crystal & space group & system & theory & remark & result \\
\hline
HfZrN2 & P4/mmm & (110) surface, 6.8 Å film & PBE & - & N(E) within ~0.2 eV of E$_F$ 0.340 states/eV per atom \\
rhombohedral CuGaO$_2$ & R3m & two-dimensional (2D) nanosheet, 1 monolayer & LDA & - & N(E) within ~0.2 eV of E$_F$ 0.365 states/eV per atom \\
RuAl & - & thin film exposing the (110) face, slab thickness of about 8 Å & r2SCAN & - & N(E) within ~0.2 eV of E$_F$ 0.823 states/eV per atom \\
PtGe2 & Pnnm & (001) surface, 7.3 Å film & PBEsol & doubtful & N(E) within ~0.2 eV of E$_F$ 0.482 states/eV per atom \\
rhombohedral MgZr(11-20) surface & R-3m & 10.6 Å thick film & optB88-vdW & - & N(E) within ~0.2 eV of E$_F$ 0.992 states/eV per atom \\
orthorhombic ordered PtGe$_{0.5}$Si$_{0.5}$(010) surface & Pmc2$_1$ & 6.1 Å thick film & PBEsol & - & N(E) within ~0.2 eV of E$_F$ 0.535 states/eV per atom \\
monoclinic VSn$_2$S$_2$Se$_4$ & C2/m & two-dimensional (2D) nanosheet, 2-layer & PBEsol & doubtful: the cells may differ in a second way, such as a distortion that only some of them made, so their differences needn't come from the stated change & N(E) within ~0.2 eV of E$_F$ 0.433 states/eV per atom; spin polarization around the Fermi energy 60.24 %; maximum spin magnetic moment on a single atom 1.159 Bohr magnetons \\
MgCuAl$_2$ & - & thin film exposing the (001) face, about 7 Å thick, with silicon in place of the outermost aluminum & PBE & doubtful & N(E) within ~0.2 eV of E$_F$ 0.201 states/eV per atom \\
HfZrC2 & P4/mmm & (110) surface, 7.0 Å film & PBEsol & doubtful: the k-mesh, or the interpolation on it, may be too coarse & N(E) within ~0.2 eV of E$_F$ 0.185 states/eV per atom \\
rhombohedral Hf$_2$CN(11-20) surface & R-3m & 4.8 Å thick film & r2SCAN & - & N(E) within ~0.2 eV of E$_F$ 0.466 states/eV per atom \\
3C-Ag(001) surface & - & 12.0 Å thick film & PBE & - & N(E) within ~0.2 eV of E$_F$ 0.252 states/eV per atom \\
Ag$_3$Sn & - & thin film exposing the (100) face, slab thickness of about 7 Å & PBEsol & doubtful & N(E) within ~0.2 eV of E$_F$ 0.306 states/eV per atom \\
monoclinic GeCSi$_6$(010) surface & Cm & 7.4 Å thick film & PBEsol & - & N(E) within ~0.2 eV of E$_F$ 0.200 states/eV per atom \\
rhombohedral ZnGePAs & R3m & - & WC & - & N(E) within ~0.2 eV of E$_F$ 0.231 states/eV per atom; average electron speed at the Fermi level 4.303 10⁵ m/s \\
trigonal CoPtCu & P3m1 & - & r2SCAN & - & N(E) within ~0.2 eV of E$_F$ 0.818 states/eV per atom; average electron speed at the Fermi level 4.053 10⁵ m/s; spin polarization around the Fermi energy -62.79 %; maximum spin magnetic moment on a single atom 2.042 Bohr magnetons \\
monoclinic PtPdSi(100) surface & C2/m & 9.8 Å thick film & r2SCAN & - & N(E) within ~0.2 eV of E$_F$ 0.308 states/eV per atom \\